Calculated properties

When In2AlAs2Sb in P-3m1 (on the lattice of In2AlP2Sb) is calculated with r2SCAN, the density of states N(E) averaged over approximately EF ± 0.2 eV is 0.373 states/eV per atom.

When trigonal Mg-Pd-Al compound Mg3Pd4Al2 in P-3m1, trigonal (constrained to the Mg3Pd4Hg2 lattice) is calculated with revTPSS (remark: doubtful), the density of states N(E) averaged over approximately EF ± 0.2 eV is 0.381 states/eV per atom.

When tetragonal Ir-Al compound Ir3Al in I4/mcm, tetragonal (at 5 GPa) is calculated with LAK, the density of states N(E) averaged over approximately EF ± 0.2 eV is 0.639 states/eV per atom.

We ran LDA on LiNbPt2 in P4/mmm and found that its density of states N(E) averaged over approximately EF ± 0.2 eV is 0.615 states/eV per atom.

When hexagonal manganese zinc germanide (Mn3ZnGe2) in P6/mmm, hexagonal (constrained to the Mn3SnGe2 lattice) is calculated with PBEsol+SOC, the density of states N(E) averaged over approximately EF ± 0.2 eV is 0.804 states/eV per atom, the largest atomic spin magnetic moment is 2.267 μB and the largest single-atom μ_orb (magnitude) is 0.012 μB.

We ran PBEsol on orthorhombic W-Ti compound WTi in Cmm2, orthorhombic and found that its density of states N(E) averaged over approximately EF ± 0.2 eV is 1.344 states/eV per atom.

When NbMoN2 in R-3m is calculated with PBEsol, the density of states N(E) averaged over approximately EF ± 0.2 eV is 0.642 states/eV per atom and the Fermi velocity averaged over the Fermi surface is 5.522 10⁵ m/s.

When La2TiZnSb2O2 in P-4m2 is calculated with GAM, the density of states N(E) averaged over approximately EF ± 0.2 eV is 0.751 states/eV per atom.

We ran MS2 on beta-niobium hemicarbide and found that its density of states N(E) averaged over approximately EF ± 0.2 eV is 0.412 states/eV per atom.

We ran HSE06 on Ti2BAs in Cmcm (on the lattice of Zr2BAs) and found that its density of states N(E) averaged over approximately EF ± 0.2 eV is 0.368 states/eV per atom.

When cubic cobalt iron silicide (CoFe2Si) in Fm-3m, cubic is calculated with PBEsol, the density of states N(E) averaged over approximately EF ± 0.2 eV is 1.168 states/eV per atom, the Fermi velocity averaged over the Fermi surface is 2.077 10⁵ m/s, the spin polarization near EF is -66.49 %, the elastic modulus C11 is 278.7 GPa, the elastic modulus C12 is 232.4 GPa and the elastic modulus C44 is 130.5 GPa.

When 1T-NbS2 in P-3m1 (-1% uniaxial strain along [0001]) is calculated with GFN1-xTB (tight binding) (remark: doubtful: it relaxed to a cell whose proportions differ from the given one's by over 8%), the density of states N(E) averaged over approximately EF ± 0.2 eV is 1.129 states/eV per atom, the Fermi velocity averaged over the Fermi surface is 2.023 10⁵ m/s, the total energy per atom referenced to zero strain is 1.074 meV per atom and the uniaxial stress (+ tensile, − compressive) is -1.801 GPa.

We ran TM on L12 PtCu3 (+2% (110) biaxial strain, out-of-plane dimension fixed) and found that its density of states N(E) averaged over approximately EF ± 0.2 eV is 0.464 states/eV per atom.

We ran LDA on orthorhombic Sr-Zn-Ga compound Sr6ZnGa in Cmmm, orthorhombic and found that its density of states N(E) averaged over approximately EF ± 0.2 eV is 0.684 states/eV per atom.

We ran HSE06 on tetragonal platinum lead phosphide (Pt5PbP) in P4/mmm, tetragonal (under biaxial strain of +2.4% in the (110) plane) and found that its density of states N(E) averaged over approximately EF ± 0.2 eV is 0.257 states/eV per atom, its total energy per atom referenced to zero strain is 20.32 meV per atom and its average in-plane normal stress (+ tensile, − compressive) is 7.916 GPa.

We ran TM on tetragonal hafnium tantalum nitride (Hf4TaN4) in I4/m, tetragonal and found that its density of states N(E) averaged over approximately EF ± 0.2 eV is 0.282 states/eV per atom.

We ran mBEEF on tetragonal magnesium hafnium nitride (MgHf3N4) in I4/mmm, tetragonal (uniaxial [001] strain of +1.5%) and found that its density of states N(E) averaged over approximately EF ± 0.2 eV is 0.189 states/eV per atom, its total energy per atom referenced to zero strain is 3.480 meV per atom and its uniaxial stress (+ tensile, − compressive) is 6.647 GPa.

When Ru6PtNi2 in P-3m1 (at 1.5 GPa) is calculated with HISS, the density of states N(E) averaged over approximately EF ± 0.2 eV is 0.786 states/eV per atom.

When rhombohedral cadmium mercury zinc telluride (CdHg2ZnTe4) in R3m, rhombohedral is calculated with HSE06, the density of states N(E) averaged over approximately EF ± 0.2 eV is 0.381 states/eV per atom.

We ran r2SCAN on tetragonal Zn4BiSe2Cl in I4/mmm, tetragonal and found that its density of states N(E) averaged over approximately EF ± 0.2 eV is 0.306 states/eV per atom.

We ran TM on tetragonal Ti-Au compound TiAu2 in I4/mmm, tetragonal and found that its density of states N(E) averaged over approximately EF ± 0.2 eV is 0.503 states/eV per atom, its Fermi velocity averaged over the Fermi surface is 2.678 10⁵ m/s, its spin polarization near EF is 42.04 % and its largest atomic spin magnetic moment is 0.317 μB.

When orthorhombic Li-Ag-Cu compound Li3Ag2Cu in Amm2, orthorhombic (under biaxial strain of -3% in the (001) plane) is calculated with HSE06, the density of states N(E) averaged over approximately EF ± 0.2 eV is 0.265 states/eV per atom.

We ran PBEsol on orthorhombic Co-Pt-Al compound CoPt2Al2 in Imm2, orthorhombic (constrained to the CoAg2Al2 lattice) and found that its density of states N(E) averaged over approximately EF ± 0.2 eV is 0.909 states/eV per atom, its spin polarization near EF is -42.53 % and its largest atomic spin magnetic moment is 0.755 μB.

We ran r2SCAN on BaSbAs2 in C2/m (at 1 GPa) and found that its density of states N(E) averaged over approximately EF ± 0.2 eV is 0.059 states/eV per atom.

We ran HSE06 on tetragonal tungsten monocarbide in P4/nmm, tetragonal and found that its density of states N(E) averaged over approximately EF ± 0.2 eV is 0.390 states/eV per atom and its Fermi velocity averaged over the Fermi surface is 8.851 10⁵ m/s.

We ran PBEsol on tetragonal Co-Cu compound Co4Cu5 in I4/mmm, tetragonal (constrained to the Pd4Cu5 lattice) and found that its density of states N(E) averaged over approximately EF ± 0.2 eV is 1.010 states/eV per atom, its spin polarization near EF is -68.03 % and its largest atomic spin magnetic moment is 1.768 μB.

We ran PBEsol on orthorhombic Ti-Nb-Ni compound Ti2NbNi3 in Amm2, orthorhombic and found that its density of states N(E) averaged over approximately EF ± 0.2 eV is 0.917 states/eV per atom.

We ran TM on PtPd5As in P4/mmm (+0.75% biaxial strain in the (001) plane) and found that its density of states N(E) averaged over approximately EF ± 0.2 eV is 0.657 states/eV per atom, its total energy per atom referenced to zero strain is 1.166 meV per atom and its average in-plane normal stress (+ tensile, − compressive) is 1.681 GPa.

We ran PBEsol on trigonal Zr-Pd-Au-Al compound Zr2PdAu3Al2 in P3m1, trigonal and found that its density of states N(E) averaged over approximately EF ± 0.2 eV is 0.516 states/eV per atom.

When orthorhombic Ba-Ca-Ga compound BaCa2Ga4 in Immm, orthorhombic is calculated with vdW-DF2, the density of states N(E) averaged over approximately EF ± 0.2 eV is 0.921 states/eV per atom.

When trigonal Sn2S3Te in P3m1, trigonal is calculated with HSE06+D3(BJ), the density of states N(E) averaged over approximately EF ± 0.2 eV is 0.143 states/eV per atom.

We ran PBEsol on monoclinic Nb2TaSiGe5 in C2, monoclinic (under biaxial strain of -2.4% in the (001) plane) and found that its density of states N(E) averaged over approximately EF ± 0.2 eV is 0.416 states/eV per atom, its total energy per atom referenced to zero strain is 22.51 meV per atom and its average in-plane normal stress (+ tensile, − compressive) is -10.05 GPa.